{"formula": "TiPdCuAu", "sg": "I-4m2", "xc": "LDA", "remark": "doubtful: it includes the strain energy of another functional's geometry", "formation energy [eV per atom]": -0.38}
{"formula": "Pb3Ga2O6", "sg": "I4/mmm", "xc": "r2SCAN", "V/N [Å³ per atom]": 14.1}
{"formula": "CuGeP2", "sg": "I-42d", "case": "+1% biaxial strain in the (001) plane", "xc": "HSE06", "remark": "without LO-TO splitting", "highest-frequency Γ mode without LO–TO splitting [cm^-1]": 368}
{"formula": "ZrNbAs", "sg": "I4/mmm", "xc": "r2SCAN", "V/N [Å³ per atom]": 18.5}
{"formula": "ordered Mg0.75Hg0.25S", "sg": "Cmmm", "xc": "PET-OMat-S (machine-learned potential)", "B0 [GPa]": 73}
{"formula": "weberite-type La3TaO7", "case": "-3% uniaxial strain along [010], other dimensions held", "xc": "PBEsol", "calculated bandgap [eV]": 3.27, "experiment": "unstrained La3TaO7 (orthorhombic weberite, Cmcm): band gap 4.6 eV"}
{"formula": "CaZrZnGa", "sg": "F-43m", "xc": "PBEsol", "calculated bandgap [eV]": 0.00}
{"formula": "La2Pd2SnAs", "sg": "P-6m2", "case": "on the lattice of La2Pd2GeAs", "xc": "HSE06", "mean density of states in a window of roughly ±0.2 eV centred on EF [states/eV per atom]": 0.392}